Calculated properties

monoclinic Pt$_5$Ge (platinum germanide) [#12] by r2SCAN → formation energy E$_f$ of the most favorable swap defect between two different elements 1.19 eV
ilmenite-type MgSnO3 [R-3] by r2SCAN → formation energy E$_f$ of the most favorable swap defect between two different elements 0.72 eV
tetragonal Ag$_2$MgSiSe$_4$ [#82] by HSE06 → formation energy E$_f$ of the most favorable swap defect between two different elements 0.33 eV
Cu2HgSiS4 [Pmn21] by r2SCAN → formation energy E$_f$ of the most favorable swap defect between two different elements 0.39 eV